Calculated properties

compound; case; functional; remark; initial-state contribution to the Zn 1s binding energy shift from the average over Zn atoms in the defect-free film [eV]; initial-state Zn 1s core-level shift (CLS) from the same atom's binding energy in the pristine structure [eV]
amorphous InGaZnO4 (cooled at 3 K/ps); "Zn atom (bonded to 5 O; 2.37 Å from the defect) at interstitial H (charge +1; as a hydroxyl; nearest metals Zn at 2.4 Å, Zn at 2.4 Å, In at 2.5 Å, Ga at 2.6 Å and Ga at 2.9 Å)"; r2SCAN; "not checked against measurements; a learned potential made the glass; includes a lasting rearrangement of the glass; without the cell's charged background, about 0.2 eV higher per unit of positive charge; with the core hole its sign may differ"; -0.01; 0.10
amorphous In-Ga-Zn-O (In:Ga:Zn = 1:1:4); "Zn atom (bonded to 4 O; 2.33 Å from the defect) at interstitial H (charge -1; as a hydroxyl; nearest metals Zn at 2.2 Å, Zn at 2.3 Å, In at 2.5 Å, Zn at 2.7 Å and Zn at 2.9 Å)"; r2SCAN; "not checked against measurements; a learned potential made the glass; metals trap two of the electrons, and in HSE06 such forms are almost never as stable as charge +1; includes a lasting rearrangement of the glass; without the cell's charged background, about 0.2 eV higher per unit of positive charge; with the core hole its sign may differ"; -0.30; -0.11
amorphous In-Ga-Zn-O (In:Ga:Zn = 2:1:1); "Zn atom (bonded to 3 O; 2.55 Å from the defect) at interstitial H (charge -1; as a hydroxyl; nearest metals Ga at 2.4 Å, Zn at 2.5 Å, In at 2.6 Å, Zn at 2.7 Å and Ga at 3.1 Å)"; r2SCAN; "not checked against measurements; a learned potential made the glass; metals trap two of the electrons, and in HSE06 such forms are almost never as stable as charge +1; includes a lasting rearrangement of the glass; without the cell's charged background, about 0.2 eV higher per unit of positive charge; with the core hole its sign may differ"; 1.10; 0.68
amorphous In-Zn oxide (In:Zn = 1:1); "Zn atom (bonded to 4 O; 3.04 Å from the defect) at an O vacancy (charge +2; the missing O was bonded to 4 In; nearest metals In at 2.1 Å, In at 2.3 Å, In at 2.6 Å, In at 2.7 Å and Zn at 3.0 Å)"; r2SCAN; "not checked against measurements; a learned potential made the glass; includes a lasting rearrangement of the glass; without the cell's charged background, about 0.2 eV higher per unit of positive charge; with the core hole its sign may differ"; -0.03; 0.02
amorphous In-Ga-Zn-O (In:Ga:Zn = 1:1:2); "Zn atom (bonded to 4 O and 1 H; to 4 O without the defect; 1.95 Å from the defect) at an O vacancy holding one H (charge -1; as H on metal; the missing O was bonded to 2 Ga and 1 Zn; nearest metals Ga at 1.6 Å, Zn at 2.0 Å, In at 3.0 Å, Zn at 3.2 Å and Zn at 3.4 Å)"; r2SCAN; "not checked against measurements; a learned potential made the glass; it may ionize in a larger cell; metals trap two of the electrons, and in HSE06 such forms are almost never as stable as charge +1; includes a lasting rearrangement of the glass; without the cell's charged background, about 0.2 eV higher per unit of positive charge; with the core hole its sign may differ"; -0.05; 0.05
amorphous In-Ga-Zn-O (In:Ga:Zn = 1:3:6); "Zn atom (bonded to 4 O; 3.52 Å from the defect) at interstitial H (charge +1; as a hydroxyl; nearest metals Zn at 2.5 Å, Zn at 2.7 Å, In at 2.7 Å, Zn at 2.7 Å and Ga at 2.8 Å)"; r2SCAN; "not checked against measurements; a learned potential made the glass; includes a lasting rearrangement of the glass; without the cell's charged background, about 0.2 eV higher per unit of positive charge; with the core hole its sign may differ"; 0.34; 0.08
amorphous In-Ga-Zn oxide (In:Ga:Zn = 1:3:2); "Zn atom (bonded to 4 O; 3.57 Å from the defect) at an O vacancy holding one H (charge +1; as H on metal; the missing O was bonded to 2 Ga and 1 Zn; nearest metals Ga at 1.9 Å, Zn at 1.9 Å, Ga at 2.4 Å, Ga at 3.7 Å and Zn at 3.9 Å)"; r2SCAN; "not checked against measurements; a learned potential made the glass; without the cell's charged background, about 0.2 eV higher per unit of positive charge; with the core hole its sign may differ"; 0.01; 0.05
a-InZnO (In:Zn = 1:3); "Zn atom (bonded to 4 O; 3.95 Å from the defect) at an O vacancy holding one H (charge +1; as H on metal; the missing O was bonded to 4 Zn; nearest metals Zn at 1.7 Å, Zn at 2.0 Å, Zn at 2.4 Å, Zn at 2.6 Å and Zn at 3.4 Å)"; r2SCAN; "not checked against measurements; a learned potential made the glass; includes a lasting rearrangement of the glass; without the cell's charged background, about 0.2 eV higher per unit of positive charge; with the core hole its sign may differ"; -0.08; -0.17